Computed values

Formula  Space group  System  Functional  Remark  Result
Fe6Ga2C  P4/mmm, tetragonal  -2.4% (100) biaxial strain  PBEsol  doubtful  energy relative to the unstrained cell 17.46 meV/atom
SiGe5N8  Pm, monoclinic  +3% equibiaxial strain in (001), other strain components zero  PET-OMAD-S (machine-learned potential)  -  energy relative to the unstrained cell 29.01 meV/atom; mean in-plane stress, positive in tension 12.07 GPa
LuTa3O9  P2_1/m, monoclinic  -1.5% (100) biaxial strain  PET-OMAD-S (machine-learned potential)  -  energy relative to the unstrained cell 4.443 meV/atom; mean in-plane stress, positive in tension -3.944 GPa
SbPO5  C2/c, monoclinic  sheared by +3.6% between the [010] and [100] axes  PET-OMAD-S (machine-learned potential)  -  energy relative to the unstrained cell 2.431 meV/atom; shear stress 1.710 GPa